Simulation summary

Within DFT (PBEsol), Al2GaPAs2 [Cm, #8] (-2.25% equibiaxial strain in (001), other strain components zero) is found to have a mean electron effective mass of 0.32 m_e.
Ti2ZrPb3O9 [P4mm, #99] was studied in DFT (PBEsol), where its mean electron effective mass equals 0.80 m_e.
Within WC, Li2VNbO6 [Fm-3m] (remark: doubtful) is found to have a mean electron effective mass of 0.37 m_e.
W2S3Se [P3m1, #156] (+2% uniaxial strain parallel to [11-20]) was studied in GLLB-SC (remark: doubtful), where its mean electron effective mass equals 0.44 m_e.